Computed values

Rb4ZnCdSiSn [Cm, monoclinic] / MACE-MPA-0 (machine-learned potential) (remark: without LO-TO splitting) / top zone-centre optical mode 286 cm-1